Relaxed structures from a DFT study of an ordered monolayer of the aminosilane C11H19NSi (O-H* + R-SiMe2(NMe2) → O-SiMe2R* + HNMe2, R = benzyl) on 4H-SiC(0001), with one OH on each top Si atom

They can include metastable forms, forms that only their symmetry keeps from distorting, and reference structures, such as a clean host or a free molecule. Many lattices were held, and may come from another functional. Learned potentials proposed many of the starting structures, and made any amorphous part.

A slab (50 C, 40 H, 8 O and 34 Si atoms), relaxed in rev-vdW-DF2 with the first 24 atoms held:
132
Lattice="-5.3259 9.2248 0 -5.3259 -3.0749 0 0 0 42" pbc="T T F"
H -2.663 -1.537 1
H -5.326 0 1
H 0 0 1
H -2.663 1.538 1
H -5.326 3.075 1
H -7.989 4.613 1
H -2.663 4.613 1
H -5.326 6.15 1
C -2.663 -1.537 2.098
C -5.326 0 2.098
C 0 0 2.098
C -2.663 1.537 2.098
C -5.326 3.075 2.098
C -7.989 4.612 2.098
C -2.663 4.612 2.098
C -5.326 6.15 2.098
Si -4.438 -1.537 2.729
Si -1.775 0 2.729
Si -4.438 1.537 2.729
Si -7.101 3.075 2.729
Si -1.775 3.075 2.729
Si -4.438 4.612 2.729
Si -7.101 6.15 2.729
Si -4.438 7.687 2.729
C -4.438 -1.537 4.624
C -1.774 -0.002 4.625
C -4.438 1.537 4.625
C -7.1 3.073 4.625
C -1.775 3.074 4.627
C -4.437 4.613 4.624
C -7.102 6.149 4.627
C -4.439 7.687 4.625
Si -5.324 -3.074 5.259
Si -2.664 -1.537 5.261
Si -5.325 -0.001 5.262
Si -2.663 1.535 5.258
Si -5.323 3.076 5.258
Si -7.99 4.61 5.257
Si -2.664 4.613 5.261
Si -5.325 6.149 5.261
C -2.664 1.532 7.146
C -5.32 3.079 7.148
C -7.99 4.607 7.145
C -5.321 -3.071 7.15
C -2.665 -1.537 7.156
C -5.327 -0.001 7.155
C -2.665 4.613 7.154
C -5.327 6.149 7.155
Si -3.552 0.004 7.801
Si -6.211 1.545 7.78
Si -0.896 1.536 7.794
Si -8.878 3.078 7.799
Si -3.542 3.065 7.79
Si -6.222 4.611 7.791
Si -8.868 6.14 7.791
Si -6.212 7.694 7.781
C -3.555 0.004 9.714
C -0.9 1.538 9.693
C -6.204 1.559 9.67
C -3.529 3.061 9.69
C -6.227 4.613 9.687
C -8.856 6.134 9.693
C -3.554 6.153 9.711
C -6.206 7.706 9.674
Si -5.302 -3.059 10.278
Si -5.339 0.01 10.293
Si -7.973 1.538 10.271
Si -5.3 3.094 10.276
Si -5.338 6.156 10.288
Si -7.976 7.687 10.275
Si -2.662 1.528 10.385
Si -7.986 4.6 10.386
O -5.394 0.051 11.947
O -7.849 1.501 11.937
O -5.129 3.172 11.935
O -10.451 6.225 11.938
O -5.38 6.175 11.943
O -7.865 7.645 11.942
O -2.619 1.499 12.042
O -7.931 4.565 12.045
H -6.187 0.553 12.253
H -3.352 4.242 12.35
H -6.17 6.666 12.269
H -8.684 7.272 12.341
H -0.569 0.443 12.416
H -5.898 3.561 12.397
Si -2.696 1.541 13.717
Si -8.013 4.569 13.723
H -3.993 -0.49 14.025
H -5.546 -1.653 14.069
H -5.045 0.918 14.128
H -6.446 2.592 14.077
H -4.448 5.933 14.083
H -6.983 6.85 14.116
H -5.085 7.576 14.052
H -3.743 3.797 14.182
H -0.968 -0.189 14.354
H -7.29 0.792 14.351
H -8.74 6.871 14.426
C -4.087 0.509 14.474
C -1.103 0.896 14.454
C -2.851 3.236 14.486
C -6.603 3.599 14.482
H -5.656 4.155 14.453
C -7.828 6.262 14.492
C -4.283 6.948 14.468
H -1.16 1.12 15.533
H -6.878 3.5 15.547
H -2.947 3.031 15.568
H -7.644 6.077 15.564
C -4.08 0.432 15.98
C -4.323 6.96 15.977
H -2.385 -0.909 16.147
H -5.787 1.735 16.21
H -3.968 4.839 16.17
H -10.033 6.009 16.187
C -3.147 -0.347 16.688
C -5.042 1.131 16.73
C -9.882 5.063 16.71
C -4.14 5.773 16.706
C -3.175 -0.423 18.081
C -5.072 1.061 18.124
C -9.925 5.054 18.105
C -4.182 5.758 18.101
H -2.434 -1.042 18.596
H -4.042 4.812 18.632
H -10.107 5.992 18.638
H -5.84 1.614 18.673
C -4.138 0.281 18.809
C -4.411 6.939 18.81
H -4.16 0.22 19.899
H -4.447 6.931 19.902

A slab (50 C, 40 H, 8 O and 34 Si atoms), relaxed in rev-vdW-DF2 with the first 24 atoms held:
132
Lattice="-2.663 10.7622 0 -5.3259 -3.0749 0 0 0 42" pbc="T T F"
H -2.663 -1.537 1
H -5.326 0 1
H 0 0 1
H -2.663 1.538 1
H -5.326 3.075 1
H -2.663 4.613 1
H -5.326 6.15 1
H -2.663 7.688 1
C -2.663 -1.538 2.098
C -5.326 0 2.098
C 0 0 2.098
C -2.663 1.537 2.098
C -5.326 3.075 2.098
C -2.663 4.612 2.098
C -5.326 6.15 2.098
C -2.663 7.687 2.098
Si -4.438 -1.538 2.729
Si -1.775 0 2.729
Si -4.438 1.537 2.729
Si -1.775 3.075 2.729
Si -4.438 4.612 2.729
Si -7.101 6.15 2.729
Si -1.775 6.15 2.729
Si -4.438 7.687 2.729
C -4.436 -1.537 4.627
C -1.773 0 4.625
C -4.438 1.537 4.625
C -1.775 3.076 4.623
C -4.44 4.611 4.626
C -7.1 6.15 4.623
C -1.778 6.15 4.624
C -4.437 7.686 4.627
Si -5.327 0.001 5.26
Si -2.66 1.539 5.257
Si -5.33 3.073 5.256
Si -2.663 4.611 5.259
Si -5.328 6.149 5.261
Si -7.986 7.687 5.259
Si -2.661 7.691 5.261
Si -5.323 9.224 5.263
C -2.658 1.54 7.146
C -5.335 3.068 7.143
C -7.983 7.686 7.148
C -5.329 -0.001 7.153
C -2.667 4.61 7.151
C -5.329 6.148 7.155
C -2.658 7.693 7.154
C -5.32 9.225 7.158
Si -3.55 0.006 7.778
Si -6.218 1.536 7.799
Si -0.88 1.528 7.792
Si -3.568 3.071 7.781
Si -6.208 4.602 7.798
Si -3.55 6.156 7.777
Si -6.214 7.688 7.799
Si -3.541 9.234 7.803
C -3.547 0.018 9.668
C -6.225 1.53 9.712
C -0.871 1.52 9.693
C -3.584 3.07 9.668
C -6.2 4.597 9.707
C -3.544 6.164 9.665
C -6.204 7.694 9.704
C -3.53 9.242 9.714
Si -2.649 -1.511 10.282
Si -5.315 -0.008 10.285
Si -2.653 1.56 10.261
Si -2.689 4.605 10.267
Si -5.308 6.151 10.277
Si -2.648 7.693 10.288
Si -5.341 3.052 10.392
Si -7.96 7.694 10.399
O -2.607 -1.39 11.935
O -2.574 1.688 11.918
O -2.778 4.571 11.92
O -5.162 6.089 11.947
O -5.199 -0.073 11.952
O -7.848 7.717 12.047
O -2.519 7.715 11.953
O -5.326 3.003 12.052
H -3.549 5.097 12.245
H -3.414 -0.935 12.274
H -3.169 2.389 12.261
H -0.688 2.629 12.358
H -5.955 5.694 12.372
H -3.329 7.987 12.43
Si -5.493 2.909 13.733
Si -7.853 7.749 13.729
H -4.088 8.944 13.8
H -1.784 1.61 13.904
H -3.939 0.91 13.962
H -1.996 4.348 14.024
H -2.602 6.013 13.966
H -3.182 -1.738 14.159
H -5.414 7.311 14.228
H -4.254 5.02 14.289
H -5.595 -0.659 14.416
C -0.843 1.478 14.433
H -6.003 5.299 14.393
C -1.831 5.365 14.408
H -2.499 8.406 14.382
C -3.216 9.232 14.391
C -4.17 1.839 14.498
C -6.171 8.048 14.534
H -3.252 2.427 14.633
C -5.212 4.561 14.551
H -3.551 9.382 15.43
H -1.064 1.245 15.488
H -4.518 1.596 15.516
H -5.178 4.352 15.636
C -1.954 5.379 15.912
H -3.349 -0.46 16.02
H -3.14 7.184 15.981
C -6.279 8.157 16.035
H -0.909 3.507 16.229
H -6.544 6.043 16.44
C -3.521 -1.342 16.646
C -2.661 6.4 16.569
C -1.422 4.346 16.704
C -6.481 7.045 16.869
C -3.636 -1.189 18.028
C -2.804 6.411 17.957
C -1.561 4.352 18.093
C -6.597 7.192 18.252
H -3.378 7.213 18.429
H -3.555 -0.192 18.47
H -1.138 3.53 18.676
C -2.245 5.391 18.729
C -6.511 8.456 18.84
H -6.751 6.304 18.871
H -2.359 5.394 19.815
H -3.94 -2.194 19.922

A slab (50 C, 40 H, 8 O and 34 Si atoms), relaxed in rev-vdW-DF2 with the first 24 atoms held:
132
Lattice="-5.3259 6.1498 0 -5.3259 -6.1498 0 0 0 42" pbc="T T F"
H -5.326 -3.075 1
H -7.989 -1.537 1
H -2.663 -1.537 1
H -5.326 0 1
H 0 0 1
H -7.989 1.538 1
H -2.663 1.538 1
H -5.326 3.075 1
C -5.326 -3.075 2.098
C -7.989 -1.537 2.098
C -2.663 -1.537 2.098
C -5.326 0 2.098
C 0 0 2.098
C -7.989 1.537 2.098
C -2.663 1.537 2.098
C -5.326 3.075 2.098
Si -4.438 -4.612 2.729
Si -7.101 -3.075 2.729
Si -4.438 -1.537 2.729
Si -7.101 0 2.729
Si -1.775 0 2.729
Si -4.438 1.537 2.729
Si -7.101 3.075 2.729
Si -4.438 4.612 2.729
C -4.437 -4.613 4.626
C -7.099 -3.075 4.623
C -4.438 -1.536 4.627
C -7.102 0.002 4.627
C -1.777 0 4.624
C -4.438 1.537 4.626
C -7.101 3.077 4.624
C -4.438 4.612 4.624
Si -5.324 -3.074 5.258
Si -7.987 -1.54 5.256
Si -2.662 -1.537 5.263
Si -5.327 0.001 5.264
Si -0.003 -0.001 5.257
Si -7.987 1.543 5.261
Si -2.661 1.539 5.261
Si -5.327 3.074 5.257
C -5.322 -3.073 7.148
C -7.987 -1.541 7.146
C -0.005 -0.003 7.146
C -5.328 3.071 7.146
C -2.661 -1.535 7.157
C -5.329 0.001 7.159
C -7.988 1.548 7.155
C -2.658 1.542 7.154
Si -6.203 -4.606 7.791
Si -3.557 -3.065 7.805
Si -6.212 -1.546 7.794
Si -8.876 0.001 7.761
Si -3.55 0.006 7.788
Si -6.212 1.543 7.804
Si -3.561 3.075 7.79
Si -6.209 4.601 7.794
C -8.874 0.004 9.639
C -6.191 -4.606 9.694
C -3.554 -3.053 9.717
C -6.211 -1.552 9.698
C -3.547 0.015 9.684
C -6.212 1.541 9.718
C -3.565 3.077 9.688
C -6.199 4.591 9.699
Si -7.994 -1.53 10.253
Si -2.641 -1.511 10.299
Si -10.634 -0.01 10.254
Si -5.321 -0.008 10.295
Si -7.998 1.538 10.279
Si -2.648 1.552 10.28
Si -5.32 -3.07 10.392
Si -5.323 3.059 10.4
O -7.981 -1.522 11.929
O -10.452 -0.066 11.924
O -8.016 1.465 11.929
O -2.594 1.57 11.934
O -5.311 -3.056 12.048
O -2.49 -1.339 11.95
O -5.248 -0.096 11.962
O -5.303 3.045 12.054
H -8.819 -1.135 12.281
H -6.111 -0.378 12.34
H -8.89 1.207 12.294
H -2.681 2.473 12.305
H -3.281 -0.925 12.36
H -0.642 -0.289 12.383
Si -5.334 -2.899 13.721
Si -5.37 2.75 13.711
H -3.877 0.803 13.776
H -6.87 0.795 13.921
H -2.914 -2.126 14.075
H -0.97 1.032 14.145
H -4.528 -5.207 14.158
H -7.768 -2.199 14.203
H -7.796 2.25 14.246
H -6.62 -0.858 14.321
H -4.124 -0.867 14.418
C -3.953 1.72 14.364
C -6.82 1.787 14.374
H -2.965 2.183 14.388
H -6.225 4.989 14.375
H -4.45 4.975 14.373
C -5.386 -4.619 14.519
C -6.747 -1.935 14.477
C -3.915 -1.943 14.466
C -5.342 4.395 14.666
H -4.227 1.469 15.403
H -3.937 -2.217 15.535
H -6.613 1.674 15.451
H -6.615 -2.104 15.561
C -5.376 -4.609 16.03
H -8.551 1.445 16.192
C -5.342 4.188 16.164
H -2.201 1.557 16.258
H -8.518 -2.027 16.36
H -2.162 -1.875 16.361
C -4.166 -4.648 16.74
C -6.566 -4.586 16.774
C -4.146 4.047 16.884
C -6.543 4.13 16.886
C -4.142 -4.648 18.135
C -6.546 -4.592 18.169
C -4.149 3.843 18.264
C -6.554 3.919 18.265
H -8.507 1.456 18.654
H -2.166 1.552 18.717
H -8.523 -2.389 18.794
H -2.183 -2.26 18.795
C -5.334 -4.616 18.859
C -5.355 3.769 18.963
H -5.319 -4.631 19.951
H -5.359 3.618 20.045

A slab (32 C, 16 H, 8 O and 32 Si atoms), relaxed in rev-vdW-DF2 with the first 24 atoms held:
88
Lattice="-5.3259 9.2248 0 -5.3259 -3.0749 0 0 0 42" pbc="T T F"
H -2.663 -1.537 1
H -5.326 0 1
H 0 0 1
H -2.663 1.538 1
H -5.326 3.075 1
H -7.989 4.613 1
H -2.663 4.613 1
H -5.326 6.15 1
C -2.663 -1.537 2.098
C -5.326 0 2.098
C 0 0 2.098
C -2.663 1.537 2.098
C -5.326 3.075 2.098
C -7.989 4.612 2.098
C -2.663 4.612 2.098
C -5.326 6.15 2.098
Si -4.438 -1.537 2.729
Si -1.775 0 2.729
Si -4.438 1.537 2.729
Si -7.101 3.075 2.729
Si -1.775 3.075 2.729
Si -4.438 4.612 2.729
Si -7.101 6.15 2.729
Si -4.438 7.687 2.729
C -4.438 -1.537 4.625
C -1.775 -0.002 4.625
C -4.438 1.538 4.625
C -7.101 3.073 4.625
C -1.775 3.073 4.625
C -4.438 4.613 4.625
C -7.101 6.148 4.625
C -4.438 7.688 4.625
Si -5.326 -3.074 5.26
Si -5.326 0.001 5.259
Si -2.663 1.536 5.26
Si -5.326 3.076 5.26
Si -7.989 4.61 5.26
Si -2.663 4.61 5.259
Si -5.326 6.151 5.259
Si -7.989 7.685 5.259
C -5.326 -3.071 7.151
C -5.326 0.004 7.15
C -2.663 1.533 7.151
C -5.326 3.079 7.151
C -7.989 4.608 7.151
C -2.663 4.608 7.15
C -5.326 6.154 7.151
C -7.989 7.682 7.15
Si -6.214 -1.531 7.791
Si -3.551 -0.007 7.79
Si -6.214 1.544 7.791
Si -3.551 3.069 7.79
Si -6.214 4.619 7.791
Si -8.877 6.144 7.79
Si -3.551 6.143 7.79
Si -6.214 7.694 7.791
C -6.207 -1.519 9.691
C -3.543 -0.018 9.689
C -6.207 1.555 9.691
C -3.545 3.058 9.691
C -6.207 4.631 9.691
C -8.87 6.133 9.691
C -3.543 6.132 9.69
C -6.207 7.705 9.691
Si -5.313 -3.054 10.306
Si -5.311 0.021 10.306
Si -7.976 1.516 10.306
Si -2.65 1.517 10.305
Si -5.313 3.096 10.306
Si -7.976 4.592 10.305
Si -5.311 6.171 10.306
Si -7.976 7.666 10.306
O -5.208 -2.966 11.971
O -5.2 0.11 11.971
O -7.868 1.427 11.972
O -2.548 1.429 11.971
O -5.208 3.184 11.971
O -7.87 4.504 11.971
O -5.201 6.258 11.972
O -7.869 7.579 11.972
H -6.014 0.482 12.382
H -0.702 0.467 12.381
H -3.364 1.06 12.378
H -6.028 3.545 12.38
H -8.686 4.137 12.38
H -3.36 4.142 12.385
H -6.015 6.628 12.383
H -8.687 7.219 12.385

A slab (29 C, 22 H, 5 O and 21 Si atoms), relaxed in rev-vdW-DF2 with the first 15 atoms held:
77
Lattice="-5.3259 -6.1498 0 2.663 -4.6124 0 0 0 42" pbc="T T F"
H -2.663 -7.687 1
H 0 -6.149 1
H -2.663 -4.612 1
H 0 -3.075 1
H 0 0 1
C -2.663 -7.687 2.098
C 0 -6.15 2.098
C -2.663 -4.612 2.098
C 0 -3.075 2.098
C 0 0 2.098
Si -1.775 -9.225 2.729
Si -1.775 -6.15 2.729
Si 0.888 -4.612 2.729
Si -1.775 -3.075 2.729
Si 0.888 -1.538 2.729
C -1.777 -9.224 4.624
C -1.774 -6.152 4.625
C 0.888 -4.611 4.624
C -1.774 -3.077 4.625
C 0.886 -1.536 4.626
Si -2.666 -7.688 5.263
Si 0.004 -6.15 5.256
Si -2.665 -4.616 5.255
Si 2.662 -4.611 5.261
Si 0.002 -3.073 5.263
C 0.008 -6.149 7.144
C -2.668 -4.619 7.143
C -2.667 -7.689 7.158
C 2.661 -4.61 7.154
C 0.003 -3.072 7.158
Si -0.884 -7.686 7.772
Si -3.561 -6.152 7.8
Si -0.892 -4.615 7.772
Si 1.778 -3.081 7.812
Si -0.881 -1.53 7.801
C -0.88 -7.679 9.658
C -3.569 -6.149 9.707
C -0.9 -4.615 9.659
C 1.775 -3.076 9.728
C -0.879 -1.521 9.71
Si -2.652 -7.672 10.293
Si -0.004 -6.135 10.269
Si -2.675 -4.602 10.27
Si -0.02 -3.078 10.296
Si -2.665 -10.755 10.408
O -2.541 -7.564 11.947
O -0.052 -5.988 11.937
O -2.781 -4.489 11.938
O -0.174 -3.124 11.951
O -5.319 -6.142 12.058
H -1.734 -8.033 12.27
H -0.177 -4.058 12.272
H 0.602 -6.558 12.398
H -2.619 -5.342 12.398
Si -2.658 -10.741 13.741
H 0.884 -2.897 13.946
H -2.788 -6.499 13.959
H -0.946 -2.351 13.975
H -2.845 -8.351 14.171
C -3.481 -9.198 14.447
H 0.561 -5.683 14.436
C -3.589 -5.96 14.476
H -3.326 -4.889 14.511
C -1.042 -1.372 14.459
H -3.619 -6.32 15.518
H -0.768 -1.492 15.52
H -0.243 -4.067 15.919
C 1.694 -3.101 15.941
H -1.751 -8.259 16.342
C 0.559 -3.668 16.547
C -2.637 -8.726 16.784
C 0.43 -3.722 17.934
C -2.761 -8.781 18.173
H -0.466 -4.166 18.375
H -1.972 -8.362 18.803
C 1.435 -3.208 18.756
H 1.334 -3.248 19.843

A slab (29 C, 22 H, 5 O and 21 Si atoms), relaxed in rev-vdW-DF2 with the first 15 atoms held:
77
Lattice="-5.3259 -6.1498 0 2.663 -4.6124 0 0 0 42" pbc="T T F"
H -2.663 -7.687 1
H 0 -6.149 1
H -2.663 -4.612 1
H 0 -3.075 1
H 0 0 1
C -2.663 -7.687 2.098
C 0 -6.15 2.098
C -2.663 -4.612 2.098
C 0 -3.075 2.098
C 0 0 2.098
Si -1.775 -9.225 2.729
Si -1.775 -6.15 2.729
Si 0.888 -4.612 2.729
Si -1.775 -3.075 2.729
Si 0.888 -1.538 2.729
C -1.777 -9.225 4.625
C -1.773 -6.153 4.624
C 0.888 -4.61 4.626
C -1.773 -3.077 4.624
C 0.886 -1.536 4.625
Si -2.666 -7.688 5.261
Si 0.005 -6.15 5.257
Si -2.663 -4.616 5.254
Si 2.662 -4.612 5.263
Si 0.001 -3.072 5.265
C 0.008 -6.15 7.146
C -2.663 -4.618 7.14
C -2.669 -7.689 7.154
C 2.662 -4.611 7.156
C 0.002 -3.069 7.161
Si -0.885 -7.69 7.766
Si -3.557 -6.149 7.796
Si -0.887 -4.614 7.777
Si 1.777 -3.082 7.808
Si -0.883 -1.53 7.812
C -0.879 -7.694 9.646
C -3.544 -9.232 9.724
C -3.555 -6.148 9.703
C -0.88 -4.618 9.663
C -0.877 -1.526 9.729
Si -2.641 -7.685 10.262
Si 0 -6.16 10.287
Si -2.643 -4.607 10.273
Si 0.001 -3.087 10.313
Si -5.313 -6.145 10.405
O -2.433 -7.675 11.923
O -0.034 -6.236 11.942
O -2.494 -4.56 11.94
O 0.044 -3.135 11.969
O -5.21 -6.117 12.056
H -0.936 -6.447 12.276
H -3.312 -4.271 12.395
H -0.799 -3.47 12.351
H -3.247 -7.733 12.464
Si -5.214 -6.133 13.737
H 0.453 -5.323 13.69
H 1.038 -2.317 13.807
H -1.631 -8.326 14.051
C -4.178 -7.54 14.379
H -3.126 -7.232 14.415
C -1.565 -9.32 14.5
H -3.167 -5.005 14.524
C 1.031 -4.816 14.473
H 0.556 -3.847 14.664
H -1.991 -2.883 14.736
H 0.854 -1.607 15.418
H -1.891 -9.218 15.551
C 1.048 -5.622 15.738
C -1.805 -2.401 15.701
H -1.895 -4.252 16.81
C -1.752 -3.17 16.864
C 1.286 -5.021 16.984
H 1.419 -3.936 17.041
C -1.504 -2.558 18.096
C 1.343 -5.787 18.151
H -1.457 -3.159 19.007
H 1.529 -5.298 19.111

A slab (29 C, 22 H, 5 O and 21 Si atoms), relaxed in rev-vdW-DF2 with the first 15 atoms held:
77
Lattice="-5.3259 -6.1498 0 2.663 -4.6124 0 0 0 42" pbc="T T F"
H -2.663 -7.687 1
H 0 -6.149 1
H -2.663 -4.612 1
H 0 -3.075 1
H 0 0 1
C -2.663 -7.687 2.098
C 0 -6.15 2.098
C -2.663 -4.612 2.098
C 0 -3.075 2.098
C 0 0 2.098
Si -1.775 -9.225 2.729
Si -1.775 -6.15 2.729
Si 0.888 -4.612 2.729
Si -1.775 -3.075 2.729
Si 0.888 -1.538 2.729
C -1.777 -9.225 4.624
C -1.774 -6.153 4.624
C 0.888 -4.61 4.625
C -1.773 -3.077 4.624
C 0.886 -1.536 4.625
Si -2.667 -7.689 5.26
Si 0.004 -6.151 5.256
Si -2.663 -4.617 5.253
Si 2.662 -4.612 5.262
Si 0.001 -3.072 5.263
C 0.007 -6.151 7.144
C -2.665 -4.619 7.139
C -2.67 -7.69 7.154
C 2.661 -4.612 7.156
C 0.002 -3.07 7.159
Si -0.887 -7.69 7.766
Si -3.557 -6.15 7.796
Si -0.888 -4.614 7.772
Si 1.777 -3.083 7.808
Si -0.884 -1.53 7.809
C -0.882 -7.693 9.647
C -3.554 -6.149 9.704
C -0.882 -4.617 9.655
C 1.782 -3.086 9.726
C -0.879 -1.527 9.726
Si -2.643 -7.688 10.269
Si -0.003 -6.156 10.28
Si -2.644 -4.605 10.267
Si -0.001 -3.088 10.307
Si -5.312 -6.15 10.407
O -2.451 -7.691 11.93
O -0.038 -6.206 11.934
O -2.482 -4.548 11.935
O 0.029 -3.129 11.964
O -5.201 -6.137 12.059
H -0.95 -6.26 12.295
H -0.816 -3.482 12.33
H -3.285 -4.215 12.39
H -3.269 -7.824 12.452
Si -5.172 -6.18 13.737
H 0.704 -5.765 13.806
H 1.052 -2.395 13.901
H -1.592 -8.37 14.044
H 0.399 -4.103 14.289
C -4.162 -7.59 14.423
C 1.077 -4.952 14.445
C -1.52 -9.364 14.497
H -3.105 -7.31 14.49
H -3.122 -5.054 14.502
H -1.855 -2.868 15.397
H 0.818 -1.596 15.459
H -1.829 -9.265 15.552
C 1.067 -5.39 15.883
C -1.74 -2.138 16.206
H 1.307 -3.41 16.721
C 1.21 -4.476 16.94
C -1.741 -2.574 17.531
H -1.847 -3.639 17.751
C 1.209 -4.907 18.268
C 1.067 -6.263 18.57
H 1.311 -4.173 19.071
H -1.596 -1.988 19.61

A slab (33 C, 24 H, 6 O and 25 Si atoms), relaxed in rev-vdW-DF2 with the first 18 atoms held:
88
Lattice="-5.3259 6.1498 0 -5.3259 -3.0749 0 0 0 42" pbc="T T F"
H -2.663 -1.537 1
H -5.326 0 1
H 0 0 1
H -7.989 1.538 1
H -2.663 1.538 1
H -5.326 3.075 1
C -2.663 -1.538 2.098
C -5.326 0 2.098
C 0 0 2.098
C -7.989 1.537 2.098
C -2.663 1.537 2.098
C -5.326 3.075 2.098
Si -4.438 -1.538 2.729
Si -7.101 0 2.729
Si -1.775 0 2.729
Si -4.438 1.537 2.729
Si -7.101 3.075 2.729
Si -4.438 4.612 2.729
C -4.438 -1.538 4.627
C -7.101 -0.001 4.623
C -1.777 0.001 4.624
C -4.44 1.541 4.623
C -7.101 3.073 4.627
C -4.438 4.613 4.625
Si -5.326 0.004 5.255
Si -0.002 -0.002 5.259
Si -7.988 1.534 5.261
Si -2.666 1.539 5.258
Si -5.326 3.079 5.263
Si -7.986 4.612 5.26
C -5.325 0.007 7.141
C -2.669 1.537 7.149
C -0.004 -0.003 7.151
C -7.987 1.529 7.154
C -5.325 3.081 7.158
C -7.984 4.608 7.152
Si -6.215 -1.529 7.77
Si -3.552 -0.007 7.781
Si -6.209 1.547 7.794
Si -8.876 3.07 7.778
Si -3.556 3.07 7.808
Si -6.213 4.61 7.813
C -6.208 -1.519 9.654
C -3.548 -0.016 9.679
C -6.207 1.557 9.691
C -8.873 3.062 9.663
C -3.555 3.058 9.727
C -6.207 4.615 9.741
Si -5.311 -3.046 10.276
Si -5.319 0.017 10.28
Si -7.987 1.527 10.289
Si -2.641 1.511 10.28
Si -7.993 4.592 10.312
Si -5.323 3.077 10.404
O -5.201 -2.866 11.929
O -2.453 1.379 11.934
O -5.224 0.078 11.953
O -7.979 1.476 11.953
O -8.039 4.481 11.983
O -5.35 3.053 12.05
H -3.643 -1.856 12.275
H -0.701 0.601 12.302
H -6.061 0.397 12.358
H -3.239 1.022 12.4
H -7.816 2.357 12.353
Si -5.313 3.125 13.727
H -6.481 5.265 13.764
H -2.826 2.794 13.915
H -10.084 2.441 14.137
H -6.545 0.991 14.285
H -3.724 1.337 14.443
H -7.679 2.367 14.372
C -3.72 2.442 14.438
C -5.634 4.888 14.359
C -6.634 2.058 14.533
H -2.784 -1.339 15.487
H -3.659 2.758 15.494
H -6.446 2.144 15.618
C -5.977 4.93 15.82
C -7.316 4.862 16.241
H -9.257 2.016 16.504
C -4.981 5.015 16.806
C -2.323 -1.289 17.595
H -3.374 -1.347 17.893
C -5.31 5.021 18.162
C -6.645 4.937 18.564
H -4.515 5.093 18.909
H -6.903 4.939 19.625

A slab (33 C, 24 H, 6 O and 25 Si atoms), relaxed in rev-vdW-DF2 with the first 18 atoms held:
88
Lattice="-7.9889 -4.6124 0 2.663 -4.6124 0 0 0 42" pbc="T T F"
H -5.326 -6.15 1
H -2.663 -4.612 1
H -5.326 -3.075 1
H 0 -3.075 1
H -2.663 -1.537 1
H 0 0 1
C -5.326 -6.15 2.098
C -2.663 -4.612 2.098
C -5.326 -3.075 2.098
C 0 -3.075 2.098
C -2.663 -1.538 2.098
C 0 0 2.098
Si -4.438 -7.687 2.729
Si -1.775 -6.15 2.729
Si -4.438 -4.612 2.729
Si 0.888 -4.612 2.729
Si -1.775 -3.075 2.729
Si 0.888 -1.538 2.729
C -4.44 -7.685 4.626
C -1.776 -6.152 4.623
C -7.101 -6.147 4.627
C -4.441 -4.612 4.625
C 0.89 -4.612 4.624
C -1.773 -3.078 4.623
Si -5.325 -9.222 5.266
Si -2.667 -7.688 5.264
Si -5.327 -6.149 5.264
Si -2.665 -4.615 5.255
Si 0.004 -3.074 5.259
Si -2.661 -1.539 5.25
C -2.666 -4.617 7.143
C 0.006 -3.073 7.149
C -2.66 -1.539 7.134
C -5.324 -9.22 7.163
C -2.669 -7.689 7.16
C -5.326 -6.148 7.157
Si -6.209 -7.678 7.81
Si -3.557 -6.149 7.802
Si -6.211 -4.62 7.812
Si -0.886 -4.616 7.768
Si -3.548 -3.075 7.773
Si -0.889 -1.537 7.784
C -6.203 -7.673 9.721
C -3.553 -6.148 9.713
C -6.204 -4.623 9.726
C -0.88 -4.62 9.65
C -3.539 -3.074 9.664
C -0.885 -1.539 9.679
Si -2.639 -4.605 10.272
Si -5.303 -3.075 10.28
Si 0.002 -3.083 10.287
Si -2.653 -1.535 10.282
Si 0.002 -0.004 10.308
Si -5.313 -6.149 10.413
O -2.466 -4.551 11.94
O 0.009 -3.152 11.942
O -5.115 -3.09 11.938
O -7.914 -4.618 11.965
O -2.582 -1.528 11.952
O -5.227 -6.139 12.067
H -0.876 -3.407 12.295
H -3.271 -7.89 12.44
H -0.803 -6.064 12.373
H 1.861 -4.686 12.4
H -3.274 -4.254 12.411
Si -5.207 -6.187 13.748
H 0.317 -1.799 13.692
H 0.413 -4.373 13.842
H -4.364 -8.559 13.931
H -4.267 -3.77 14.025
C -4.191 -7.595 14.417
H -3.128 -7.333 14.392
C -6.951 -6.381 14.52
H -3.147 -5.057 14.53
C -4.207 -4.755 14.497
C 0.591 -4.249 14.911
H -7.165 -5.485 15.119
H -2.366 -1.735 15.326
C 0.896 -2.973 15.413
H -4.462 -7.713 15.481
H -4.538 -4.632 15.543
C 0.516 -5.362 15.751
C 1.105 -2.852 16.798
C 0.744 -5.228 17.122
H -6.666 -6.478 17.219
C 1.032 -3.963 17.641
H -1.963 -1.488 17.777
H 1.202 -3.838 18.714
